Computed values

## ScLuSi2O7 in C2, monoclinic, -1.5% biaxial strain in the (001) plane
vdW-DF-cx results
calculated smallest direct gap: 4.911 eV

## Ba2ZrTiO6 in I4/mmm, on the lattice of Ba2ZrPbO6
HSE06 hybrid DFT results
calculated smallest direct gap: 3.507 eV

## ZnCdHfGeO6 in R3, +0.75% biaxial strain in the (0001) plane
HSE06 hybrid DFT results
calculated smallest direct gap: 3.955 eV

## ordered Ga0.5Al0.5Sb in R3m, rhombohedral
AM05 results
calculated smallest direct gap: 0.291 eV

## Ca2TiSnO6 in P4/mmm
GGA-PBEsol results
calculated smallest direct gap: 2.448 eV

## AuAg3I4 in P3m1, trigonal, -1.5% biaxial strain in the (0001) plane
PBE0@PBE results
calculated smallest direct gap: 2.504 eV

## Al3P2As in P3m1, trigonal, on the lattice of Ga3P2As
WC results
calculated smallest direct gap: 2.385 eV

## magnesium arsenide in P-3m1, trigonal, on the lattice of Mg3P2
HSE06 hybrid DFT results
calculated smallest direct gap: 2.224 eV
experiment: unstrained Mg3As2 (cubic, Ia-3): band gap = 2.6 eV